At the DFT (PBEsol) level, the (100) surface of Pd5Se4 in P21/c (12.9 Å film) shows a calculated energy gap of 0.0 eV.
At the HSE06 hybrid DFT level, a (110) slab of Cu₂Sr₃Ge₃ in Cmcm (7.9 Å slab) shows a calculated energy gap of 0.0 eV.